Computed values

* C10H10ClNO4 [P21/m]: r2SCAN+rVV10 formation energy -0.4 eV/atom
* Cu9 Mg2 Y1 [P63/mmc]: r2SCAN formation energy -0.2 eV/atom
* In2 Pt1 Rh1 [P4/mmm]: r2SCAN formation energy -0.5 eV/atom
* Ag1 Ce1 N1 Se1 [P4/nmm]: r2SCAN formation energy -1.3 eV/atom
* Br1 Cl2 Cs1 Sn1 [I4/mcm]: r2SCAN+rVV10 formation energy -1.6 eV/atom
* La3 Ni2 Pt13 [P6/mmm]: r2SCAN formation energy -0.8 eV/atom
* Cl9 Mn2 Ni1 Tl3 [P-3m1]: r2SCAN+U formation energy -1.3 eV/atom
* Ca3 Ge4 Y3 [Amm2]: r2SCAN formation energy -0.8 eV/atom